Computed values

Formula; System; Method; Remark; Reacting Mo-O distance at the transition state [Å]; Reacting Mo-C distance at the transition state [Å]
amorphous SiO2 with 4.1 OH per nm²; "reaction Mo(CO)6 → Mo(CO)5* + CO at a full inhibitor layer of acetic acid (bound by AcOH + OH* → C2H3O2* + H2O; 3.4 per nm²), 1.45 nm² cell"; r²SCAN+rVV10; "one patch of a glass that a learned potential made; the slab has a lower form"; 2.95; 3.12